DFT results

Crystal & Symmetry & System & Functional & Remark & Result \\
\hline
Pt$_3$Nb$_2$ & Immm, no. 71 & - & SCAN+rVV10 & - & mean density of states in a window of roughly ±0.2 eV centred on E$_F$ 0.548 states/eV per atom \\
V2GaC & P63/mmc & -0.5% uniaxial strain along [1-100] & DFT-r2SCAN & - & mean density of states in a window of roughly ±0.2 eV centred on E$_F$ 0.564 states/eV per atom; energy relative to the unstrained structure 0.277 meV atom⁻¹; uniaxial stress (tension positive) -1.514 GPa \\
Zn$_7$Pt & Fm$\bar{3}$m, no. 225 & biaxially strained by +1% in the (110) plane & DFT-PBEsol & - & mean density of states in a window of roughly ±0.2 eV centred on E$_F$ 0.235 states/eV per atom \\
Mg5Y3 & I4/mmm & - & DFT-PBEsol & - & mean density of states in a window of roughly ±0.2 eV centred on E$_F$ 0.822 states/eV per atom \\
Ga$_3$Co$_4$Nb & I4/mmm, no. 139 & - & DFT-PBEsol & - & mean density of states in a window of roughly ±0.2 eV centred on E$_F$ 0.416 states/eV per atom; spin polarization near E$_F$ 40.00 %; highest spin moment of any atom 0.601 μB; spin-orbit-induced magnetic anisotropy energy (positive for an easy axis) 0.020 meV atom⁻¹; MAE density (easy axis if positive) 0.269 MJ/m³; orbital magnetic moment μ$_L$ of the most magnetic species 0.017 μB \\
hexagonal InNi$_3$ & - & uniaxial strain ε = -2.4% along [0001] & DFT (LDA) & - & mean density of states in a window of roughly ±0.2 eV centred on E$_F$ 1.225 states/eV per atom; spin polarization near E$_F$ -18.47 %; highest spin moment of any atom 0.107 μB \\
Al$_3$Te$_2$Se$_2$ & C2/m, no. 12 & biaxially strained by +1.5% in the (100) plane & vdW-DF3-opt2 & - & mean density of states in a window of roughly ±0.2 eV centred on E$_F$ 0.233 states/eV per atom \\
In$_2$Ti$_6$N & P$\bar{3}$m1, no. 164 & under 4.5 GPa pressure & DFT-HSE06 & - & mean density of states in a window of roughly ±0.2 eV centred on E$_F$ 0.799 states/eV per atom \\
SnZrSe$_2$Te$_2$ & P$\bar{3}$m1, no. 164 & in the ZrPtSe$_2$Te$_2$ lattice & DFT-HSE06 & - & mean density of states in a window of roughly ±0.2 eV centred on E$_F$ 0.145 states/eV per atom \\
AlMgYLa & P4mm, no. 99 & - & BLYP & - & mean density of states in a window of roughly ±0.2 eV centred on E$_F$ 0.871 states/eV per atom; average band velocity magnitude at E$_F$ 2.132 10⁵ m/s \\
Al$_2$CuCo & I4/mmm, no. 139 & uniaxial strain ε = -2% along [110] & WC & - & mean density of states in a window of roughly ±0.2 eV centred on E$_F$ 0.475 states/eV per atom \\
Be$_4$CsAs$_2$P & C2/m, no. 12 & - & TM & - & mean density of states in a window of roughly ±0.2 eV centred on E$_F$ 0.074 states/eV per atom \\
TiNi2Al & Fm-3m & -1.6% biaxial strain in the (001) plane & DFT-PBEsol & - & mean density of states in a window of roughly ±0.2 eV centred on E$_F$ 0.847 states/eV per atom; average band velocity magnitude at E$_F$ 2.877 10⁵ m/s; energy relative to the unstrained structure 3.767 meV atom⁻¹; mean in-plane normal stress in the tension-positive convention -2.802 GPa \\
PbCd$_4$Te$_5$ & R$\bar{3}$m, no. 166 & under 3 GPa pressure & DFT-PBEsol & doubtful & mean density of states in a window of roughly ±0.2 eV centred on E$_F$ 0.286 states/eV per atom \\
Cu$_5$Ni$_3$ & P4mm, no. 99 & - & DFT-PBEsol & - & mean density of states in a window of roughly ±0.2 eV centred on E$_F$ 0.933 states/eV per atom \\
CuNiEu$_2$As$_2$ & P$\bar{6}$m2, no. 187 & - & DFT-PBEsol & - & mean density of states in a window of roughly ±0.2 eV centred on E$_F$ 2.290 states/eV per atom; spin polarization near E$_F$ 92.95 %; highest spin moment of any atom 6.680 μB \\
AlNi$_3$Y$_2$Ge$_4$ & P$\bar{4}$m2, no. 115 & - & DFT-PBEsol & doubtful & mean density of states in a window of roughly ±0.2 eV centred on E$_F$ 0.321 states/eV per atom \\
HfBaP$_2$ & P4/nmm, no. 129 & - & DFT-PBEsol & - & mean density of states in a window of roughly ±0.2 eV centred on E$_F$ 0.079 states/eV per atom \\
monoclinic CoGe & - & - & DFT-r2SCAN & - & mean density of states in a window of roughly ±0.2 eV centred on E$_F$ 0.500 states/eV per atom \\
WNb$_3$S$_6$ & R3, no. 146 & - & DFT-HSE06 & - & mean density of states in a window of roughly ±0.2 eV centred on E$_F$ 0.426 states/eV per atom \\
TiTa & P4/nmm, no. 129 & biaxially strained by -3% in the (100) plane & DFT-r2SCAN & - & mean density of states in a window of roughly ±0.2 eV centred on E$_F$ 1.788 states/eV per atom; average band velocity magnitude at E$_F$ 3.320 10⁵ m/s; energy relative to the unstrained structure 15.42 meV atom⁻¹; mean in-plane normal stress in the tension-positive convention -3.831 GPa \\
W$_3$Mo$_3$Si$_2$ & R32, no. 155 & biaxially strained by +1% in the (0001) plane & LAK & - & mean density of states in a window of roughly ±0.2 eV centred on E$_F$ 0.429 states/eV per atom \\
PdNb2Se6 & C2/m & -1% biaxial strain in the (100) plane & DFT-r2SCAN & - & mean density of states in a window of roughly ±0.2 eV centred on E$_F$ 0.155 states/eV per atom \\
Sn$_2$IrMg & Cmcm, no. 63 & uniaxial strain ε = +3% along [001] & DFT-HSE06 & - & mean density of states in a window of roughly ±0.2 eV centred on E$_F$ 0.210 states/eV per atom \\
Al$_4$Nb$_2$Lu & I4/mmm, no. 139 & biaxially strained by +1% in the (001) plane & DFT-r2SCAN & - & mean density of states in a window of roughly ±0.2 eV centred on E$_F$ 0.449 states/eV per atom; energy relative to the unstrained structure 3.092 meV atom⁻¹; mean in-plane normal stress in the tension-positive convention 2.555 GPa \\
Zr$_3$TiC$_2$Sn$_2$ & P3m1, no. 156 & uniaxial strain ε = +2.4% along [11$\bar{2}$0] & r²SCAN+SOC & - & mean density of states in a window of roughly ±0.2 eV centred on E$_F$ 0.410 states/eV per atom \\
Sc$_4$InC$_2$Pb & P$\bar{6}$m2, no. 187 & - & LAK & - & mean density of states in a window of roughly ±0.2 eV centred on E$_F$ 0.278 states/eV per atom \\
Bi$_2$SnCd & Pmmn, no. 59 & - & DFT-PBEsol & - & mean density of states in a window of roughly ±0.2 eV centred on E$_F$ 0.489 states/eV per atom \\
In3As2Sb & Immm & +3% biaxial strain in the (001) plane & DFT-HSE06 & - & mean density of states in a window of roughly ±0.2 eV centred on E$_F$ 0.508 states/eV per atom; energy relative to the unstrained structure 10.99 meV atom⁻¹; mean in-plane normal stress in the tension-positive convention 2.139 GPa \\
Au5Zn4Al & P4/mmm & on the lattice of Pd5Zn4Al & optB88-vdW & - & mean density of states in a window of roughly ±0.2 eV centred on E$_F$ 0.219 states/eV per atom \\
SrPdCu4 & P-6m2 & +1.5% biaxial strain in the (0001) plane & AM05 & doubtful: the k-mesh, or the interpolation on it, may be too coarse & mean density of states in a window of roughly ±0.2 eV centred on E$_F$ 0.309 states/eV per atom \\
GaInRu$_4$Fe$_2$ & P4/mmm, no. 123 & - & DFT-PBEsol & - & mean density of states in a window of roughly ±0.2 eV centred on E$_F$ 0.881 states/eV per atom; spin polarization near E$_F$ 56.85 %; highest spin moment of any atom 2.893 μB; spin-orbit-induced magnetic anisotropy energy (positive for an easy axis) 0.028 meV atom⁻¹; MAE density (easy axis if positive) 0.331 MJ/m³; orbital magnetic moment μ$_L$ of the most magnetic species 0.081 μB \\